Calculated properties

[r2SCAN] TiNbPdCu [P4mm]: bare Drude plasma energy = 4.22 eV, smallest eigenvalue of the unscreened plasma frequency tensor = 3.59 eV, lowest plasmon energy = 11.88 eV, −Re(ε)/Im(ε) at a wavelength of 633 nm = 0.02, αs (opaque sample) = 41 %, light transmittance τv of a 10 nm layer = 17 %
[r2SCAN+U] Pu2ClF6 [Immm]: bare Drude plasma energy = 0.42 eV, smallest eigenvalue of the unscreened plasma frequency tensor = 0.08 eV, lowest plasmon energy = 0.83 eV, width of the transparency window above the plasmon = 1.42 eV, αs (opaque sample) = 89 %, light transmittance τv of a 10 nm layer = 94 %
[r2SCAN] Ba5Mg4Ag4 [I4/m]: bare Drude plasma energy = 2.71 eV, smallest eigenvalue of the unscreened plasma frequency tensor = 2.26 eV, lowest plasmon energy = 7.89 eV, −Re(ε)/Im(ε) at a wavelength of 633 nm = 0.67, αs (opaque sample) = 34 %, light transmittance τv of a 10 nm layer = 36 %
[r2SCAN] AlB2-type ScB2 [P6/mmm]: bare Drude plasma energy = 5.57 eV, smallest eigenvalue of the unscreened plasma frequency tensor = 5.32 eV, lowest plasmon energy = 1.40 eV, onset of interband transitions = 1.24 eV, width of the transparency window above the plasmon = 0.00 eV, αs (opaque sample) = 50 %
[r2SCAN] Sc2Pd9Sb [P4/mmm]: bare Drude plasma energy = 2.84 eV, smallest eigenvalue of the unscreened plasma frequency tensor = 2.20 eV, αs (opaque sample) = 42 %, light transmittance τv of a 10 nm layer = 15 %, hyperbolic bandwidth = 0.00 eV, average interband ε₂ between 800 and 2500 nm = 37
[r2SCAN] ZrGa2-type TiAl2: bare Drude plasma energy = 3.61 eV, smallest eigenvalue of the unscreened plasma frequency tensor = 3.11 eV, lowest plasmon energy = 16.77 eV, αs (opaque sample) = 43 %, light transmittance τv of a 10 nm layer = 22 %, hyperbolic bandwidth = 0.00 eV
[r2SCAN] HfZrMoPd [P4mm]: bare Drude plasma energy = 4.49 eV, smallest eigenvalue of the unscreened plasma frequency tensor = 4.11 eV, lowest plasmon energy = 12.48 eV, αs (opaque sample) = 40 %, light transmittance τv of a 10 nm layer = 20 %, hyperbolic bandwidth = 0.00 eV
[r2SCAN] Sr2MgNi2 [Immm]: bare Drude plasma energy = 3.87 eV, smallest eigenvalue of the unscreened plasma frequency tensor = 3.11 eV, lowest plasmon energy = 6.86 eV, −Re(ε)/Im(ε) at a wavelength of 633 nm = 0.26, αs (opaque sample) = 42 %, light transmittance τv of a 10 nm layer = 30 %